According to GGA-PBEsol, neutral Ga_i in InGaAs2 in #6 (supercell of 32 atoms) has a largest displacement magnitude among host-lattice atoms of 0.184 Å.

At the PBE+D3(BJ) level, a sheet of InS in C2/m (2 layers) shows an ionization potential (IP) of 5.8 eV.

At the LAK level, WMoGe2Si2 in P4mm shows a mean density of states in a window of roughly ±0.4 eV centred on EF of 0.121 states/eV per atom.

At the GGA-PBEsol level, Si_P (next to 4 Ga) in Ga5AlP6 in #21 (on 1 of 12 sublattice sites) shows an energy of substitution of 1.7 eV.